Al4Pd2RuLa in R-3m, rhombohedral, neutral Al self-interstitial (Al_i), 32-atom cell, μ_i = μ_i(pure element) / r2SCAN+SOC (remark: doubtful: it includes the strain energy of another functional's geometry) / defect formation energy 0.63 eV
TiScMgS4 in Imma, orthorhombic, substitutional F on the S site (F_S) (next to 1 Mg, 1 Sc and 2 Ti), dopant: F, 12.5% / HSE06 hybrid DFT / net spin magnetization integrated over the cell 3 μ_B / largest on-site spin moment 1.176 μ_B
Al3Ga4InP8 in P-42m, tetragonal, substitutional Sb on the P site (Sb_P) (next to 1 Al, 2 Ga and 1 In), 1 in every 16 substituted / r2SCAN meta-GGA / theoretical max. energy gap near E_F 1.473 eV / theoretical ε(lowest unoccupied) − ε(highest occupied) 1.473 eV
ScMnGe in P4/nmm, (100) surface, 9.5 Å film / vdW-DF2 / density of states N(E) averaged over approximately E_F ± 0.2 eV 0.815 states/eV per atom / spin polarization ratio near the Fermi energy -17.99 % / largest on-site spin moment 2.725 μ_B
Ga4AgIr3Sr2 in C222, orthorhombic / r2SCAN meta-GGA / density of states N(E) averaged over approximately E_F ± 0.4 eV 0.443 states/eV per atom
YHfCoAs2 in P63mc, neutral As-on-Hf antisite, 30-atom cell, from the pure elements / r2SCAN meta-GGA / defect formation energy 3.08 eV
Sr2GeNAs in P21/m, monoclinic / PET-MAD-S 1.6 (machine-learned potential) / B_0 53 GPa
SnS2 in R-3m, Sc substituting for Sn (site 2 of 2), 1 in 12 / r2SCAN+D3(BJ) / lattice constant a 3.676 Å / lattice constant c 52.31 Å / avg. dopant–NN distance (6 neighbors) 2.570 Å / per-atom volume change ΔV/V_0 -1.506 %
Zn9Sc2Ca in C2/m, monoclinic / MACE-MPA-0 (machine-learned potential) (remark: without LO-TO splitting) / top zone-centre optical mode 193 cm⁻¹
MoTa (110) surface in P4mm, tetragonal, film thickness 9.0 Å / PET-MAD-S 1.6 (machine-learned potential) / surface formation energy 2.90 J m-2
ZrRuIrAl in F-43m / SG4 / lowest zone-center optical phonon frequency (negative if imaginary) 192.1 cm⁻¹
NbCuCs2S4 in Fddd, orthorhombic / HSE06 hybrid DFT / theoretical density 3.580 g cm⁻³ / mean distance to the closest neighbouring atom 2.622 Å / lattice constant a 5.631 Å / lattice constant b 14.37 Å / lattice constant c 25.24 Å / mean nearest-neighbour (NN) distance of copper for a coordination number of 4 2.351 Å
BiScS2 (010) surface in C2/c, monoclinic, film thickness 5.5 Å / r2SCAN+SOC / ionization potential 4.80 eV
VLa2MgO6 (11-20) surface in R-3, rhombohedral, film thickness 11.1 Å / HSE06 hybrid DFT (remark: doubtful: the result may have an error that comes from the set-up or the analysis) / largest on-site spin moment 0.814 μ_B
ZnMgSi2O6 in C2/c, monoclinic, substitutional In on the Zn site (In_Zn), 1 in every 4 substituted / HSE06 hybrid DFT / theoretical max. energy gap near E_F 3.888 eV / theoretical ε(lowest unoccupied) − ε(highest occupied) 0.934 eV / net spin magnetization integrated over the cell 1 μ_B / largest on-site spin moment 0.250 μ_B
Al4Mn5Ta (101) surface in P4/mmm, tetragonal, film thickness 11.7 Å / MACE-MPA-0 (machine-learned potential) / surface formation energy 2.26 J m-2
BeSnSb2 in I-42d, (110) surface, 10.7 Å film / v2-sregTM / E_vac − E_CBM 4.61 eV
CuNb2, slab model of the (001) surface, ~9 Å thick, outermost Nb replaced by V / DFT (PBEsol) / work function 3.69 eV
RuI3 in P-31m, trigonal, 2D sheet, 2-layer-thick film / r2SCAN meta-GGA / work function 5.41 eV
Al2CuAg2 in R3m, rhombohedral, substitutional Ni on the Cu site (Ni_Cu), 1 in every 7 substituted / SevenNet-0 (machine-learned potential) / energy of substitution -0.26 eV
HgCdBaCs2S4 in Cm, monoclinic / r2SCAN meta-GGA / electron band mass 0.34 mₑ
Zn3MgS2Te2 in P3m1, trigonal / HISS / theoretical max. energy gap near E_F 1.377 eV / theoretical ε(lowest unoccupied) − ε(highest occupied) 1.377 eV
AlPt5 (110) surface in P4/mmm, tetragonal, film thickness 7.9 Å / MEAM (force field) / surface formation energy 2.15 J m-2
AgPd2W (110) surface in P4/mmm, tetragonal, film thickness 5.9 Å / r2SCAN+D3(BJ)-ATM / density of states N(E) averaged over approximately E_F ± 0.2 eV 0.478 states/eV per atom